(010) Ge1 Si1 Zr1 surface in Cmcm by r2SCAN → surface formation energy 1.79 J/m^2
(11-20) Cu3 Mg1 surface in R3m by r2SCAN → surface formation energy 1.42 J/m^2
(001) Ag3 Ta1 Te4 surface in I-42m by r2SCAN → surface formation energy 0.01 J/m^2
(21-1) Li4 Mo1 O5 surface in P-1 by r²SCAN+U → surface formation energy 0.67 J/m^2
(01-13) Hf1 S1 Se1 surface in P-3m1 by r2SCAN → surface formation energy 0.48 J/m^2
(10-1) Ni2 Y3 surface in C2/m by r2SCAN → surface formation energy 0.97 J/m^2
(010) Pt3 Se4 Sn4 surface in P1 by r2SCAN → surface formation energy 0.09 J/m^2
(101) Os4 Sc2 Ta1 Zr1 surface in P4/mmm by r2SCAN → surface formation energy 2.96 J/m^2
(331) pyrochlore Gd2Sn2O7 surface by r2SCAN (remark: may be polar) → surface formation energy 1.55 J/m^2
(102) Al2 Be1 N4 Sn1 surface in I-42m by r2SCAN → surface formation energy 2.25 J/m^2
Ca2MgSc2HfO8 in P21/c, (010) surface by r2SCAN → surface formation energy 1.28 J/m^2
Pb11In6SnTe12I6 in P2, (010) surface by r²SCAN+rVV10 → surface formation energy 0.27 J/m^2
(10-17) In1 Na1 Se2 surface in R-3m by r²SCAN+rVV10 → surface formation energy 0.47 J/m^2
(211) B1 Fe3 Pt1 surface in Pm-3m by r2SCAN → surface formation energy 1.52 J/m^2
(0001) Al1 Cs1 N5 Si2 W1 surface in P3m1 by r²SCAN+rVV10 → surface formation energy 0.10 J/m^2
(110) Ag2 Ba1 Ge1 S4 surface in Ama2 by r²SCAN+rVV10 → surface formation energy 0.66 J/m^2
Ba2PbMoO6 in Cmc21, (221) surface by r2SCAN → surface formation energy 0.38 J/m^2
(10-13) La1 Pd5 surface in P6/mmm by r2SCAN → surface formation energy 1.58 J/m^2
(100) Ba1 Hg1 Se2 surface in I4/mcm by r²SCAN+rVV10 → surface formation energy 0.45 J/m^2
(021) Al3 P2 Sb1 surface in Cc by r²SCAN+rVV10 → surface formation energy 1.04 J/m^2
(001) Al1 Ge1 Re2 surface in P4mm by r2SCAN → surface formation energy 1.59 J/m^2
(010) Hf16 Mg16 N31 P1 surface in Fmm2 by r2SCAN → surface formation energy 1.10 J/m^2
(210) Pt1 Rb2 Te2 surface in Immm by r²SCAN+rVV10 → surface formation energy 0.49 J/m^2
La2Sn2O7 in Fd-3m, (331) surface by r2SCAN (remark: may be polar) → surface formation energy 1.42 J/m^2
(010) Bi2 Sb2 Sr5 surface in Cmce by r²SCAN+rVV10 → surface formation energy 0.65 J/m^2
(010) I8 In2 Pd1 surface in C2/m by r²SCAN+rVV10 → surface formation energy 0.11 J/m^2
MgRe2N4 in P63/mmc, (10-12) surface by r2SCAN → surface formation energy 1.79 J/m^2
(001) Ir1 Os1 S1 Sb1 Se1 Te1 surface in Pca21 by r²SCAN+rVV10 → surface formation energy 1.42 J/m^2
ZrSiSb in I4/mmm, (116) surface by r2SCAN → surface formation energy 1.09 J/m^2
(001) N1 Sc1 W1 surface in P4/nmm by r2SCAN → surface formation energy 1.80 J/m^2
(20-21) Co1 Ru3 surface in P63/mmc by r2SCAN → surface formation energy 2.89 J/m^2
LiHgCd3InTe2Se4 in P-421m, (103) surface by r2SCAN → surface formation energy 0.31 J/m^2